formula, symmetry, case, method, remark, result, experiment
ordered ZrGe0.75Sn0.25, P3m1, "Sb_Ge (next to 3 Sn and 3 Zr), +2.4% biaxial strain in the (0001) plane (indexed on the ordered cell), 8.33% Sb doping", PBEsol, -, length of lattice vector a 3.654 Å; c-axis lattice parameter 15.26 Å; average bond length at the dopant site (6 nearest neighbors) 2.842 Å; relative change in volume per atom 0.716 %, -
TiCo2Al, P4/mmm, "(110) surface, 4.1 Å film", LDA, -, electronic DOS in a window of about ±0.2 eV centered on the Fermi energy 0.854 states/eV per atom, -
spinel nickel orthogermanate, -, -, HSE06, -, calculated largest spacing between adjacent energy levels near the Fermi level 3.603 eV; calculated occupied-unoccupied gap 3.603 eV; max. atomic spin moment ms 1.703 μ_B, "ordered moment = 2.2 μB (spinel, for Ni, neutron diffraction)"
YCdInO4, R3m, "neutral In vacancy, 28-atom cell, from the pure elements", RPBE, doubtful: it includes the strain energy of another functional's geometry, E_f 7.85 eV, -